{"compound": "Q³ α-cristobalite SiO₂(101) surface (4.9 SiOH nm⁻²)", "system": "band of the Zr-N stretch of N bonded to two C and Zr (mixed with the rock of CH3 bonded to N; the higher in wavenumber of 2 such; one mode per cell) at the reacting site after the step O-SiMe3* + ZrCp(NMe2)3 → O-Zr(C5H5)(NMe2)2* + SiMe3(NMe2) (earlier: SiMe3(NMe2) binds at O-H and loses NMe2 as HNMe2), cell area 1.6 nm²", "method": "r2SCAN+rVV10", "remark": "such values missed their lab check in r2SCAN+rVV10; the product may have lower forms", "harmonic wavenumber [cm-1]": 547, "harmonic wavenumber with deuterium substituted for hydrogen [cm-1]": 491}